compound & space group & theory & remark & result \\
\hline
ordered AgSn$_{0.5}$Ge$_{0.5}$S$_{2}$ & Pmn2$_{1}$, No. 31 & DFT-r2SCAN & - & max. phonon frequency 408 cm^-1; highest Γ-point LO phonon wavenumber 405 cm^-1; average phonon frequency 168 cm^-1; Debye temperature θ$_{D}$ from the average phonon frequency 323 K; width of the widest forbidden frequency range between phonon bands 67 cm^-1; zero-point energy (ZPE) 31.3 meV/atom \\
PbAlIO6 & P312 & DFT-r2SCAN & - & average Pb vibrational frequency ω$_{av}$ 70 cm^-1; average Al vibrational frequency ω$_{av}$ 413 cm^-1; average I vibrational frequency ω$_{av}$ 278 cm^-1; average O vibrational frequency ω$_{av}$ 468 cm^-1 \\
ν-DyBO$_{3}$ & - & DFT-r2SCAN & without LO-TO splitting & highest optical phonon frequency at Γ 1367 cm^-1 \\
MgZnO$_{2}$ & Pna2$_{1}$, No. 33 & DFT-HSE06 & - & electronic dielectric constant 3.17; refr. index 1.78; double refraction 0.018; optical reflectivity at photon energies below E$_{g}$ 0.079; electronic polarizability α$_{e}$ 4.74 Å³ per formula unit \\